First-principles data

Task: estimate the r2SCAN+rVV10 with HSE06 band edges result for a Pt vacancy (V<sub>Pt</sub>) in orthorhombic F<sub>2</sub>OPt [Pca2<sub>1</sub>] (in equilibrium with the host's decomposition products) (remark: further charges may be stable).
Answer: E<sub>form</sub> (E<sub>F</sub> at midgap) 5.13 eV

Task: estimate the r2SCAN+rVV10 with HSE06 band edges result for Te on Ge's site in Ge3TeSe2 [P3m1] (site 1b at 1/3 2/3 0.32, in the growth that favours it most) (remark: further charges may be stable).
Answer: E<sub>form</sub> (E<sub>F</sub> at midgap) 1.36 eV